DFT results

Q: What does r2SCAN+rVV10 give for a Si dangling bond (backed by two O and one Si) near the interface of SiO2 on Si(110) (1.4 Å into the amorphous SiO2 from interface 1, total charge 0, reaction: Si-H + NH3 → Si-NH2 + H2) (remark: one path at one site in one model; an end point may not be fully relaxed; not checked against measurements)?
A: The relative energy of the final state (zero = neutral passivated site alone + NH3 gas) is -0.65 eV.